DFT results

Calculations on K6BiH2I [Fm-3m, No. 225] with r2SCAN+rVV10 yield a magnetic moment of 0.0 μB per atom.
Calculations on Ta2VRu3 [P2/m, No. 10] with DFT-PBE yield a magnetic moment of 0.2 μB per atom.
With r2SCAN+rVV10, we obtain for Rb3AgSnO5 [P-1, No. 2] a magnetic moment of 0.0 μB per atom.
With HSE06+D3, we obtain for BiGaO3 [Cm, No. 8] a magnetic moment of 0.0 μB per atom.
Calculations on CsBeCl3 [Pm-3m, No. 221] with DFT (r2SCAN) yield a magnetic moment of 0.0 μB per atom.
With DFT-PBEsol, we obtain for Ba3In3Ge20 [Pm-3n] a magnetic moment of 0.0 μB per atom.
Calculations on Fe2NiPd2Pt3 [Pmm2] with DFT (r2SCAN) yield a magnetic moment of 1.2 μB per atom.
With DFT (r2SCAN), we obtain for LiCu5Si2 [R-3m, No. 166] a magnetic moment of 0.0 μB per atom.
Calculations on Mn2ZrW2I14 [C2] with r2SCAN+U+rVV10 yield a magnetic moment of 0.0 μB per atom.
With DFT (r2SCAN), we obtain for NaBeAlO3 [Cc] a magnetic moment of 0.0 μB per atom.
Calculations on CsCuF4 [I4/mcm, No. 140] with DFT (r2SCAN) yield a magnetic moment of 0.0 μB per atom.
Calculations on Na4FeO3 [Cm, No. 8] with DFT (r2SCAN) yield a magnetic moment of 0.0 μB per atom.
With DFT (r2SCAN), we obtain for Cs3Ni(CN)3 [P-62m, No. 189] a magnetic moment of 0.0 μB per atom.
Calculations on LuBiO2Se [P21/m, No. 11] with HSE06+D3 yield a magnetic moment of 0.0 μB per atom.
Calculations on Zr4Ni4Si7 [I4/mmm, No. 139] with DFT (r2SCAN) yield a magnetic moment of 0.0 μB per atom.
Calculations on BaSrScZr2N5 [Imm2, No. 44] with DFT (r2SCAN) yield a magnetic moment of 0.0 μB per atom.
With DFT (r2SCAN), we obtain for Na3Ru2O6 [Cm, No. 8] a magnetic moment of 0.0 μB per atom.
Calculations on NaSbF6 [R-3] with hybrid DFT (HSE06) yield a magnetic moment of 0.0 μB per atom.
With DFT (r2SCAN), we obtain for Co2Be [Fd-3m, No. 227] (remark: the magnetic order is undecided) a magnetic moment of 1.0 μB per atom.
Calculations on lithium bicarbonate (LiHCO3) [Cc, No. 9] with hybrid DFT (HSE06) yield a magnetic moment of 0.0 μB per atom.
With DFT (r2SCAN), we obtain for sodium ferrate(IV) (Na4FeO4) [P-1, No. 2] a magnetic moment of 0.0 μB per atom.
Calculations on AgBi2O2I3 [P21/m] with r2SCAN+rVV10 yield a magnetic moment of 0.0 μB per atom.
Calculations on CsYO2 [P63/mmc, No. 194] with r2SCANh yield a magnetic moment of 0.0 μB per atom.
With DFT (r2SCAN), we obtain for La3Pd2Au2Zn4 [Immm] a magnetic moment of 0.0 μB per atom.
With DFT (r2SCAN), we obtain for CsCuHfSe3 [Cmcm, No. 63] a magnetic moment of 0.0 μB per atom.
With r2SCAN+D4, we obtain for SCl3F [I-42m, No. 121] a magnetic moment of 0.0 μB per atom.
Calculations on Ag2BaF4 [P4/mmm, No. 123] with DFT (r2SCAN) yield a magnetic moment of 0.0 μB per atom.
With r2SCAN+D4, we obtain for CH2Cl2·H2O [P21, No. 4] a magnetic moment of 0.0 μB per atom.
With DFT (r2SCAN), we obtain for Ni4Be2GaSi [P4/mmm, No. 123] a magnetic moment of 0.0 μB per atom.
Calculations on zircon-type scandium vanadate with r2SCAN+U yield a magnetic moment of 0.0 μB per atom.
Calculations on YFe2AsF4 [C2] with r2SCAN+U yield a magnetic moment of 0.0 μB per atom.
With DFT (r2SCAN), we obtain for YbP2O4Cl [Imma] (remark: the magnetic order is undecided) a magnetic moment of 0.1 μB per atom.